Computed values

formula, symmetry, method, remark, result
Y₈C₅, C2/m, r2SCAN meta-GGA, -, volume 20.9 Å3/atom
Y₂Rh₃IrGa₄, P4̄m2, r2SCAN meta-GGA, "metallic, and in good metals electrons carry most of the heat", B/G 4.35; longitudinal wave speed c_L 4.53 km s⁻¹; transverse speed of sound 1.90 km s⁻¹; average speed of sound 2.15 km s⁻¹; characteristic Debye temperature Θ 245 K; minimum lattice thermal conductivity 0.68 W m-1 K-1
RbCoTeO₆, P312, r²SCAN+U, -, number of 4p electrons per rubidium atom in filled states 6.0; Rb 4p-band center vs. VBM (occupied states) -7.82 eV; number of 3d electrons per cobalt atom in filled states 6.8; Co 3d-band center vs. VBM (occupied states) -4.29 eV; number of 5s electrons per tellurium atom in filled states 0.7; Te 5s-band center vs. VBM (occupied states) -8.98 eV
V3(PO4)2, P21/c, r²SCAN+U, -, electron effective mass m_e* at 8° to [101̄] 0.56 mₑ; electron effective mass m_e* along the b direction 0.57 mₑ; electron effective mass m_e* at 21° to [101] 0.61 mₑ
CaRuSb, P4/nmm, r2SCAN meta-GGA, -, density of states at the Fermi energy 0.64 per eV per atom
Y3MgN, Pmmm, r2SCAN meta-GGA, -, number of 4d electrons per yttrium atom in filled states 2.0; DOS-weighted average of E − E_F over occupied Y 4d states -1.46 eV; number of 2p electrons per nitrogen atom in filled states 4.1; DOS-weighted average of E − E_F over occupied N 2p states -3.73 eV
K₂Cu₂PaSe₄, C2/m, r²SCAN+rVV10, -, electron band mass 1.90 mₑ
YMgIn, P6₃/mmc, r2SCAN meta-GGA, -, density of states at the Fermi energy 0.54 per eV per atom